Computed values

Task: estimate the r²SCAN ΔSCF on r²SCAN+rVV10 geometries result for a surface Mo atom (bonded to H and 10 Mo, and to Si of the adsorbate; level with the adsorbate-free surface's top heavy atom) beside intact adsorbed SiH2 on clean Mo(110) surface (at a coverage of 0.89/nm²) (remark: its lab check passed, but had no case like this; at best metastable, as a reacted form is lower).
Answer: Mo 3d5/2 BE (vs. E_F, one-point calibration to experiment) 227.62 eV, ΔBE(Mo 3d5/2) vs. the substrate peak -0.28 eV, initial-state part of BE(Mo 3d5/2) − BE(substrate Mo 3d5/2) -0.26 eV and core-hole screening contribution to the Mo 3d5/2 BE shift relative to the substrate signal -0.02 eV